DFT results

* Ag2 Al1 O12 Sc1 Si4 (C2), point defect V$_{\mathrm{O}}^{×}$, O-rich: hybrid DFT (HSE06) energy of formation 4.97 eV
* In3 S2 Se3 Ti1 (Pm): r2SCAN+rVV10 crystal density 5.39 g/cm^3, decomposition energy (negative if stable) 143 meV per atom, cohesive energy of the solid 3.82 eV per atom, DOS at the Fermi level 0.25 per eV per atom
* Cu2 Li2 Se1 Si1 Te3 (Pnma), point defect H$_{\mathrm{i}}$: the study of a defect (r2SCAN, against HSE06's band edges) defect formation energy E$_f$ (E$_F$ at midgap, most favorable chemical potentials) 1.40 eV
* Li4 Mg1 O3 (P2/c): hybrid DFT (HSE06) calculated lowest direct bandgap 6.06 eV, crystal density 2.25 g/cm^3, decomposition energy (negative if stable) 43 meV per atom
* ordered Hf$_{0.5}$Zr$_{0.5}$Fe$_2$Si (P4/mmm): DFT (PBEsol) shear modulus of elasticity 119 GPa, E 304 GPa
* Ge1 S3 Sc1 (R$\bar{3}$): DFT (r2SCAN) V/N 22.7 Å^3/atom
* Ga1 Ni1 Pr1 (Pnma): DFT (r2SCAN) crystal density 7.75 g/cm^3, decomposition energy (negative if stable) 15 meV per atom, DOS at the Fermi level 0.64 per eV per atom
* Cu15 O16 (P$\bar{1}$), (0 0 1)-oriented surface: r2SCAN+U+rVV10 work function Φ 6.57 eV
* LiGaZrSn2Ta2O13 (C2221): DFT (r2SCAN) ε$_{STH}$ − ε$_{VBM}$ 2.31 eV
* pyrite-type RuO$_2$: DFT (r2SCAN) net magnetic moment μ 0.00 μ_B/atom
* Mg7 Sc14 Se4 Te28 Zr2 (Cmm2): r2SCAN+rVV10 formation energy per atom -1.32 eV per atom
* Ba2AlTaO6 (Fm-3m): hybrid DFT (HSE06) calculated lowest direct bandgap 5.24 eV, calculated electronic band gap E$_g$ with SOC included 5.14 eV, crystal density 7.62 g/cm^3, decomposition energy (negative if stable) 18 meV per atom